formula & system & functional & remark & result \\
\hline
surface step Si3H8* + Br* → SiH3SiH2SiH2* + HBr* on Si-terminated tetragonal MoSi2(112) with 6.5 Br per nm² already adsorbed & 1.24 nm² cell & optB88-vdW//rev-vdW-DF2 & the same calculation in rev-vdW-DF2 missed its lab check on clean surfaces' barriers; the surface itself rearranges; the layer rearranges into a higher form than its reference, and a lower one may exist; the layer has a lower arrangement that the search missed; the barrier may be too high, as the path starts above the reactants' lowest state & reverse activation barrier from the separately adsorbed products 1.50 eV \\
SiH3Cl* → SiH3* + Cl*, Co/Si-terminated CoSi(100), 1.3 iPr-amd nm⁻² precoverage & 1.56 nm² cell, iPr-amd: N,N'-diisopropylacetamidinate & optB88-vdW//rev-vdW-DF2 & the same calculation in rev-vdW-DF2 missed its lab check on clean surfaces' barriers; the barrier may be too high, as the path starts above the reactants' lowest state & reverse activation barrier from the separately adsorbed products 0.75 eV; transition-state energy relative to the gas-phase reactant -1.00 eV \\
the reaction CH3OH* → CH2OH* + H* on Ir(111) precovered with 1.9 (EtCp) per nm² & 1.61 nm² cell & RPBE//rev-vdW-DF2 & - & reverse activation barrier from the separately adsorbed products 1.24 eV \\
the reaction Si2H6* → 2 SiH3* on Ru(0001) precovered with 1.9 acac per nm² & 1.59 nm² cell, acac: acetylacetonate & RPBE//rev-vdW-DF2 & a bond is so stretched that an adsorbate may be little more than its pieces; the barrier may be too high, as the path starts above the reactants' lowest state; an earlier saddle may be higher & reverse activation barrier from the separately adsorbed products 0.72 eV \\
dissociation of adsorbed SiH3Cl into SiH2Cl* and H* on Si-terminated NiSi2(111) bearing 5.2 CH2CHCH2 per nm² & 1.15 nm² cell & RPBE//rev-vdW-DF2 & the surface itself rearranges; the layer has a lower arrangement that the search missed; the layer rearranges into a higher form than its reference, and a lower one may exist; the search may have missed a lower arrangement of the layer & reverse activation barrier from the separately adsorbed products 2.15 eV \\
SiH2I2* → SiHI2* + H* step on IrSi(011) with Si termination, axes b < a < c, and 8.9 Cl per nm² preadsorbed & 1.57 nm² cell & r²SCAN+rVV10//rev-vdW-DF2 & the same calculation in rev-vdW-DF2 missed its lab check on clean surfaces' barriers; only an estimate, as no saddle converged & reverse activation barrier from the separately adsorbed products 2.52 eV; transition-state energy relative to the gas-phase reactant 0.60 eV \\
dissociation of adsorbed AlH(CH3)2 into Al(CH3)2* and H* on Al-terminated RuAl(100) bearing 11.2 CO per nm² & 1.07 nm² cell & r²SCAN+rVV10//rev-vdW-DF2 & the same calculation in rev-vdW-DF2 missed its lab check on clean surfaces' barriers; the layer rearranges into a higher form than its reference, and a lower one may exist; an adsorbed state may be short-lived; the surface itself rearranges & reverse activation barrier from the separately adsorbed products 1.01 eV \\
the reaction SiH3CH3* → CH3* + SiH3* on Si-terminated CoSi2(111) precovered with 5.4 CH3 per nm² & 1.12 nm² cell & r²SCAN+rVV10//rev-vdW-DF2 & the same calculation in rev-vdW-DF2 missed its lab check on clean surfaces' barriers; the surface itself rearranges; the layer rearranges into a lower form than its reference & reverse activation barrier from the separately adsorbed products 2.86 eV \\
SiCl4* → SiCl3* + Cl* on the Ni-terminated (100) surface of δ-Ni2Si (b < a < c setting) with 3.8 SiCl/nm² preadsorbed & 1.05 nm² cell & RPBE//rev-vdW-DF2 & the saddle is mainly another motion than the bond's breaking & reverse activation barrier from the separately adsorbed products 1.45 eV \\
SiH3CH3(ads) → SiH2CH3(ads) + H(ads) over Cl-precovered (7.2 per nm²) Ru/Si-terminated RuSi(110) of the CsCl type & 0.97 nm² cell & RPBE//rev-vdW-DF2 & the surface itself rearranges; the layer rearranges into a higher form than its reference, and a lower one may exist & reverse activation barrier from the separately adsorbed products 0.36 eV; transition-state energy relative to the gas-phase reactant 0.72 eV; transition-state energy relative to that on the clean surface, both referenced to the gas phase 1.20 eV \\
SiH2Cl2* → SiH2Cl* + Cl* step on PtSi(011) with Si termination, axes b < a < c, and 5.1 F per nm² preadsorbed & 1.58 nm² cell & r²SCAN+rVV10//rev-vdW-DF2 & the same calculation in rev-vdW-DF2 missed its lab check on clean surfaces' barriers; the surface itself rearranges; the layer rearranges into a higher form than its reference, and a lower one may exist & reverse activation barrier from the separately adsorbed products 0.86 eV \\
elementary step HCN* → CH* + N* on Si-terminated WSi2(112) (tetragonal phase) at an initial N* coverage of 12.1 nm⁻² & 1.24 nm² cell & optB88-vdW//rev-vdW-DF2 & the same calculation in rev-vdW-DF2 missed its lab check on clean surfaces' barriers; the surface itself rearranges; the layer rearranges into a higher form than its reference, and a lower one may exist; the layer has a lower arrangement that the search missed; the barrier may be too high, as the path starts above the reactants' lowest state; the saddle has no imaginary mode on a rigid slab; counts from the reactant's rearranged layer; the top may be too high, as its layer is in a higher form than the reactant's; may include a further rebuilding of the surface; a lower path, on which other bonds change too, may exist; the barrier may be too low, as DFT didn't follow the whole path & reverse activation barrier from the separately adsorbed products 2.40 eV \\
reaction Si3H8* → SiH3SiH2* + SiH3* on Si-terminated C54-TiSi2(111) precovered with 4.4 CH3CH(CH3)O per nm² & 1.36 nm² cell & rev-vdW-DF2 & this method missed its lab check on clean surfaces' barriers; the surface itself rearranges; the layer rearranges into a higher form than its reference, and a lower one may exist; an adsorbed state may be short-lived; the layer has a lower arrangement that the search missed; the saddle has no imaginary mode on a rigid slab; counts from the reactant's rearranged layer; the top may be too high, as its layer is in a higher form than the reactant's; the search may have missed a lower arrangement of the layer & reverse activation barrier from the separately adsorbed products 1.24 eV \\
N2H4* dissociation to NH2NH* + H* on F/Mo(321) with 10.8 F atoms/nm² & 1.11 nm² cell & r²SCAN+rVV10//rev-vdW-DF2 & the same calculation in rev-vdW-DF2 missed its lab check on clean surfaces' barriers & reverse activation barrier from the separately adsorbed products 1.24 eV; transition-state energy relative to that on the clean surface, both referenced to the gas phase 0.75 eV \\
reaction dmap* → CH3N(CH3)CH2C(CH3)O* + H* on Al/Ni-terminated NiAl(110) precovered with 2.4 dmap per nm² & 1.64 nm² cell, dmap: 1-dimethylamino-2-propoxide & rev-vdW-DF2 & this method missed its lab check on clean surfaces' barriers; the layer rearranges into a lower form than its reference; the layer has a lower arrangement that the search missed; the layer rearranges into a higher form than its reference, and a lower one may exist & reverse activation barrier from the separately adsorbed products 0.59 eV \\
dissociation of adsorbed Si3H8 into SiH3SiH2SiH2* and H* on Si-terminated NbSi2(10-12) bearing 3.9 N(CH3)2 per nm² & 1.53 nm² cell & r²SCAN+rVV10//rev-vdW-DF2 & the same calculation in rev-vdW-DF2 missed its lab check on clean surfaces' barriers; the layer rearranges into a higher form than its reference, and a lower one may exist; an adsorbate has partly split; an adsorbed state may be short-lived; the surface itself rearranges; the top lies below the separated reactants or products & reverse activation barrier from the separately adsorbed products 0.71 eV \\
the reaction Si2H6* → SiH3SiH2* + H* on Ni/Si-terminated NiSi(111) precovered with 1.7 CH2CHCH2 per nm² & 1.16 nm² cell & optB88-vdW//rev-vdW-DF2 & the same calculation in rev-vdW-DF2 missed its lab check on clean surfaces' barriers & reverse activation barrier from the separately adsorbed products 1.34 eV; transition-state energy relative to the gas-phase reactant -0.33 eV \\
the reaction SiH4* → SiH3* + H* on Si-terminated TaSi2(10-12) precovered with 3.9 N(CH3)2 per nm² & 1.53 nm² cell & optB88-vdW//rev-vdW-DF2 & the same calculation in rev-vdW-DF2 missed its lab check on clean surfaces' barriers; the surface itself rearranges; the layer rearranges into a higher form than its reference, and a lower one may exist & reverse activation barrier from the separately adsorbed products 0.58 eV \\
the reaction SiH2I2* → SiHI2* + H* on Si-terminated Mo3Si(110) precovered with 7.4 Br per nm² & 1.35 nm² cell & rev-vdW-DF2 & this method missed its lab check on clean surfaces' barriers; the layer rearranges into a higher form than its reference, and a lower one may exist; an adsorbed state may be short-lived; only an estimate, as no saddle converged & reverse activation barrier from the separately adsorbed products 0.22 eV \\
reaction CO* → C* + O* on Al/Co-terminated CoAl(110) precovered with 6.6 O per nm² & 0.91 nm² cell & r²SCAN+rVV10//rev-vdW-DF2 & the same calculation in rev-vdW-DF2 missed its lab check on clean surfaces' barriers; the energy of spin polarization is rev-vdW-DF2's; the slab's lower magnetic state isn't used & reverse activation barrier from the separately adsorbed products 1.79 eV; transition-state energy relative to that on the clean surface, both referenced to the gas phase -0.44 eV \\
reaction H2* + F* -> HF* + H* on aluminum/rhodium-terminated RhAl(110) precovered with 9.9 F/nm² & 1.01 nm² cell & rev-vdW-DF2 & this method missed its lab check on clean surfaces' barriers; the surface itself rearranges; the layer rearranges into a lower form than its reference; the layer has a lower arrangement that the search missed; the barrier may be too high, as the path starts above the reactants' lowest state; the search may have missed a lower arrangement of the layer; may include a further rebuilding of the surface; only an estimate, as no saddle converged & reverse activation barrier from the separately adsorbed products 0.85 eV \\